We ran DFT (r2SCAN) on a Ta atom (bonded to 2 O at 1.91 to 2.06 Å and 4 N at 2.07 to 2.36 Å; 0.7 Å outside the electrode's outer plane) in a stack of amorphous HfO2 between TaN(001) electrodes with 4.8 more O per nm² (remark: one small model of the interface; the stack has a lower, rebuilt form) and found that its q_Bader(Ta) in the ground state is 2.58 e.

When an Ta atom dissolved interstitially in amorphous MoN (relaxed from the largest voids, mean over sites) is calculated with DFT (r2SCAN) (remark: a learned potential made the glass), the q_Bader(Ta) at the lowest-barrier saddle point is 1.98 e, the Bader volume of Ta at the saddle point of the lowest-barrier hop is 11.5 Å^3, the magnetic moment of Ta at the saddle point of the jump with the lowest migration barrier is 0.0 μB and the nearest-neighbor distance of Ta at the saddle point of the lowest-barrier hop is 2.00 Å.